Calculations on the reaction Rh(C2H4)2(acac)* → Rh(CH3C(O)CHC(CH2)O)(C2H4)2* + H* on Rh(211) precovered with 4.5 Si per nm² (1.78 nm² cell, acac: acetylacetonate) with rev-vdW-DF2 yield a carbon-hydrogen distance in the activated complex (bond being broken) of 1.48 Å, a magnitude of the imaginary vibrational wavenumber at the saddle point, slab kept rigid of 896 cm^-1, a net atomic Bader charges summed over the adsorbate in the transition state of -2.14 e and a ZPE correction to the forward barrier of -0.14 eV.
Calculations on the step CH3CH2OH* → CH2CH2OH* + H* on hfac-precovered Ir(111) (1.9 hfac/nm²) (1.61 nm² cell, hfac: hexafluoroacetylacetonate) with rev-vdW-DF2 yield a carbon-hydrogen distance in the activated complex (bond being broken) of 1.51 Å, a magnitude of the imaginary vibrational wavenumber at the saddle point, slab kept rigid of 798 cm^-1, a net atomic Bader charges summed over the adsorbate in the transition state of 0.24 e and a ZPE correction to the forward barrier of -0.13 eV.